{"formula": "Zr3Ru2FeAs3", "sg": "Ima2", "xc": "DFT (PBE)", "net magnetization [μB/atom]": 0.2}
{"formula": "Pb₃Fe₂CrO₈", "sg": "No. 4", "xc": "r2SCAN meta-GGA", "net magnetization [μB/atom]": 0.9}